First-principles data

amorphous indium gallium oxide with an atomic In:Ga ratio of 1:1, Ga atom (bonded to 4 O; 2.99 Å from the defect) at interstitial H (charge -1; as H on metal; nearest metals Ga at 1.7 Å, In at 1.9 Å, Ga at 2.9 Å, Ga at 3.0 Å and In at 3.5 Å)
functional: r2SCAN meta-GGA
remark: such values missed their lab check; a learned potential made the glass; usually not the lowest form at this charge
⁷¹Ga quadrupolar coupling constant C_Q: 24.2 MHz
quadrupolar asymmetry parameter ηQ: 0.08

Pd2Si (space group P-62m), Fe dissolved, chemical potentials bounded by the elemental phases or spontaneous vacancy formation, competing compounds not considered
functional: optB86b-vdW on r²SCAN geometries
remark: not checked against measurements; this route is in doubt
equilibrium Ea for interstitial diffusion from the ground-state site, Pd-rich: 2.94 eV
equilibrium Ea for interstitial diffusion from the ground-state site, Si-rich: 2.73 eV

monoclinic HfO2, Al_{Hf}–La_{Hf}, charge -1, spin 1/2, about C1 symmetry, nucleus: O with 1 Al at 1.87 Å, 1 O at 2.11 Å, 1 Hf at 2.13 Å and 1 La at 2.47 Å, with the most spin
functional: HSE06 hybrid DFT
remark: this charge is never the stable one
smallest-magnitude principal value of the ¹⁷O hyperfine tensor: 8.25 MHz
intermediate-magnitude principal value of the ¹⁷O hyperfine tensor: 9.07 MHz
oxygen-17 hyperfine interaction tensor eigenvalue farthest from zero: -226 MHz
A_iso^core(¹⁷O): 67.1 MHz

P diffusion along the coincidence interface of Rh(111) with O-terminated α-quartz SiO2(0001), matched at 13:4 surface cells, rotated by 13.9°, SiO2 strained by -1.5% and -1.5%
functional: GGA-PBEsol
remark: the same calculation in r2SCAN missed its lab check; an idealized interface; metastable, as the host can rebuild around the defect
ΔE_seg (reference: most stable solute site in bulk Rh, negative = segregation favored): -1.41 eV

hydroxylated anatase TiO2(001), with 4.7 terminal OH per nm², reaction O-H* + Sn(NMe2)4 → O-Sn(NMe2)3* + HNMe2 (first ligand exchange), 1.28 nm² cell
functional: RPBE//r²SCAN+rVV10
remark: r2SCAN+rVV10 missed its lab check on barriers; a barrierless path may exist; a higher saddle may lie on the way; the saddle covers only a later part of the step
Ea from the start of the path: 0.18 eV
saddle-point energy relative to the separated reactants: 0.19 eV

germanium (100)-(2×1) surface with one OH group and one hydrogen atom per dimer and the groups lined up on one side of the row, band of the rock of CH3 bonded to C (mixed with the rock of CH2 bonded to C and N; the lower in wavenumber of 2 such; one mode per cell) at the reacting site after the step O-H* + Hf(NEtMe)4 → O-Hf(NEtMe)3* + HNEtMe, computational cell 1.3 nm² in area
functional: GGA-PBEsol
remark: not checked against measurements; the product may have lower forms
infrared band strength per cell for out-of-plane polarisation: 0.0 km/mol

isolated Ta adatom on C40-type TaSi2(10-12) with Si termination, bulk-terminated, minimum-surface-energy termination
functional: GGA-PBEsol
remark: the same calculation in r2SCAN missed its lab check on pure metals' adatoms; its lowest form is Ta on Si's site plus Si adatom; a lower path may exist; uses lower magnetic states in which it wasn't relaxed; this ideal face wouldn't be stable in equilibrium
transition state energy ETS across [010] with the unreconstructed defect as the energy zero: 2.22 eV

amorphous indium zinc oxide with an atomic In:Zn ratio of 1:2, Zn atom (bonded to 4 O; 2.90 Å from the defect) at interstitial H (charge -1; as a hydroxyl; nearest metals Zn at 2.2 Å, In at 2.5 Å, Zn at 2.5 Å, Zn at 2.6 Å and Zn at 2.7 Å)
functional: HSE06 on r²SCAN geometries
remark: such values missed their lab check; a learned potential made the glass; it may ionize in a larger cell; metals trap two of the electrons, and in HSE06 such forms are almost never as stable as charge +1; includes a lasting rearrangement of the glass
⁶⁷Zn quadrupolar coupling constant C_Q: -14.0 MHz